Compound & System & Functional & Remark & Magnitude of the ⁷¹Ga quadrupole coupling constant C_Q, averaged over 7 sites where the metal is Ga [MHz] & Smallest magnitude of the ⁷¹Ga quadrupole coupling constant C_Q over 7 sites where the metal is Ga [MHz] & Largest magnitude of the ⁷¹Ga quadrupole coupling constant C_Q over 7 sites where the metal is Ga [MHz] & Standard deviation (1σ) of the magnitude of the ⁷¹Ga quadrupolar coupling constant C_Q over 7 sites where that atom is Ga [MHz] \\
\hline
amorphous InGaZnO_x (In/Ga/Zn molar ratio 1/3/6) & metal atom (of those within 4 Å) whose 1s level changes most at an O vacancy (charge +2) & r²SCAN & such values missed their lab check; a learned potential made the glass; most sites include a lasting rearrangement of the glass & 29.8 & 15.9 & 66.4 & 17.1 \\